{"compound": "CrCa3N3", "space_group": "Cmcm", "method": "LDA", "remark": "doubtful: differences from other cells or methods may come from unequal k-meshes, smearings or other settings", "largest spin moment on one atom [μB]": 0.751}
{"compound": "LaN2", "space_group": "I4/mmm", "system": "C substituting for N, 6.25% C", "method": "PBEsol", "density of states within about 0.4 eV of the Fermi level [states/eV per atom]": 0.553}
{"compound": "Co2NiSi2", "space_group": "Pmma", "method": "r²SCAN", "energy of formation [eV per atom]": -0.37}
{"compound": "BaCaCdPAs", "space_group": "Cmc21", "method": "HSE06", "volume [Å³ per atom]": 27.7}
{"compound": "Ni4MnCe", "space_group": "F-43m", "system": "barium replacing cerium, 1 out of 4", "method": "SevenNet-l3i5 (machine-learned potential)", "substitution energy [eV]": 3.38}
{"compound": "Al3Co3WTi", "space_group": "P-4m2", "system": "nickel replacing cobalt (next to 4 Al, 4 Co and 4 W), 1 out of 12", "method": "PBEsol", "remark": "doubtful", "substitution energy [eV]": -0.24}
{"compound": "pyrite-type ZnO2(110) surface", "system": "8.6 Å slab", "method": "PBEsol+U", "ionization potential [eV]": 5.40}
{"compound": "Au5Hf(010) surface", "space_group": "C2/m", "system": "7.9 Å slab", "method": "HSE06", "work function [eV]": 4.58}
{"compound": "Be2SnSiAs4", "space_group": "I-4", "system": "Ga substituting for Be (site 2 of 2), 1 in 10", "method": "PBEsol", "substitution energy [eV]": 0.70}
{"compound": "LiI(110) surface", "space_group": "Fm-3m", "system": "6.3 Å slab", "method": "HSE06", "surface energy [J/m²]": 0.22}
{"compound": "Hf2TaWSi2", "space_group": "Pmn21", "method": "r²SCAN", "lattice constant a [Å]": 3.534, "lattice constant b [Å]": 6.924, "lattice constant c [Å]": 8.297, "density [g/cm³]": 12.72, "mean distance to the nearest neighbour [Å]": 2.607, "mean distance from Hf to its 4 nearest neighbours [Å]": 2.744}
{"compound": "TiZr2Pb3O9", "space_group": "Amm2", "system": "antimony replacing zirconium, 1 out of 4", "method": "OFR2", "calculated widest gap near the Fermi level [eV]": 2.201, "calculated gap between filled and empty levels [eV]": 0.000}